Crystal; Case; Method; NQCC of ¹¹⁵In [MHz]; Voronoi atomic spin population ρ [electrons]
bixbyite indium(III) oxide; osmium on the indium site (Os_In), charge +1, spin 1, on the In site with 6 O at a mean 2.18 Å, about Ci symmetry, nucleus: In with 6 O at 2.12 to 2.29 Å, 3.36 Å from the atom with the most spin, mean of 2 alike; DD-PBE0 on HSE06 geometries; 163; 0.012